Calculated properties

r²SCAN run on hexagonal MoNiP (P-62m), As_P (3-fold site), 11.1% As finished: near-Fermi-level density of states (DOS, window half-width ≈ 0.4 eV) = 0.628 states/eV per atom
LAK run on hexagonal Ta2NbN3 (P-6), Bi_Ta (3-fold site), 25% Bi finished: near-Fermi-level density of states (DOS, window half-width ≈ 0.4 eV) = 0.219 states/eV per atom
PBEsol run on TiTaC2 (R-3m) finished: near-Fermi-level density of states (DOS, window half-width ≈ 0.4 eV) = 0.289 states/eV per atom
r²SCAN run on rutile-type iridium(IV) oxide, W_Ir, 1 in 8 finished: near-Fermi-level density of states (DOS, window half-width ≈ 0.4 eV) = 0.444 states/eV per atom
revPBE run on WMo3C4 (Pmm2) finished: near-Fermi-level density of states (DOS, window half-width ≈ 0.4 eV) = 0.213 states/eV per atom
PBE run on BiInAsSb (R3m) finished: near-Fermi-level density of states (DOS, window half-width ≈ 0.4 eV) = 0.555 states/eV per atom
r²SCAN run on D0c Pt3Al finished: near-Fermi-level density of states (DOS, window half-width ≈ 0.4 eV) = 0.477 states/eV per atom
PBEsol run on orthorhombic MgCrPBr (Pmm2) finished: near-Fermi-level density of states (DOS, window half-width ≈ 0.4 eV) = 0.379 states/eV per atom, spin polarization near the Fermi level = 99.00 %, maximum local spin moment = 3.528 μ_B